- methylated amorphous SiO2 (a model of SiOCH), with 2.8 Si-CH3 and 1.4 OH per nm², reaction [C4H11O3Si]* + Ru(tmm)(CO)3 → [C4H11O3Si]Ru(tmm)(CO)2* + CO (Ru(tmm)(CO)3 = tricarbonyl(trimethylenemethane)ruthenium) at a full inhibitor layer of butyltrihydroxysilane (bound by Si(nBu)(OH)3 → SiC4H11O3* + H*; 2.8 per nm²), less one molecule per cell,, 1.45 nm² cell, gas at 10 Pa: transition-state theory on rev-vdW-DF2//r2SCAN+rVV10 (remark: not checked against measurements; an unconfirmed saddle; one patch of a glass that a learned potential made; the slab may have a lower form; with estimated vibrations) Arrhenius activation energy of the reaction from the adsorbed state (250 °C) 1.92 eV, log10 of the rate constant of the reaction from the adsorbed state in s⁻¹ (250 °C) -5.4, log10 of the reverse rate constant in s⁻¹ (250 °C) 8.3, log10 of the reaction probability per collision (250 °C) -17.5
- β-Si3N4(0001) with surface group densities of 6.0 nm⁻² (OH) and 6.0 nm⁻² (NH), reaction Ru(tmm)(CO)3 → Ru(tmm)(CO)2* + CO (Ru(tmm)(CO)3 = tricarbonyl(trimethylenemethane)ruthenium) at a full inhibitor layer of (dimethylamino)trimethylsilane (bound by SiMe3(NMe2) + H* → SiC3H9* + C2H7N; 2.0 per nm²), 1.50 nm² slab cell, gas phase at 10 Pa: transition-state theory on HSE06-D3(BJ)//r2SCAN+rVV10 (remark: not checked against measurements; a higher saddle may lie on the way; an unconfirmed saddle; the slab has a lower form; with estimated vibrations) Arrhenius activation energy of the reaction from the adsorbed state (250 °C) 2.97 eV, log10 of the rate constant of the reaction from the adsorbed state in s⁻¹ (250 °C) -15.0, log10 of the reverse rate constant in s⁻¹ (250 °C) 8.2, log10 of the reaction probability per collision (250 °C) -29.2